{"compound": "volume diffusion of Th in fcc Ir", "method": "DFT (PBEsol)", "remark": "the same calculation in r2SCAN missed its lab check", "energy of the substitutional Th above the most stable state of Th there [eV]": 0.00, "energy of the pair of substitutional Th and a vacancy on Ir sites above the most stable state of Th there [eV]": 0.73}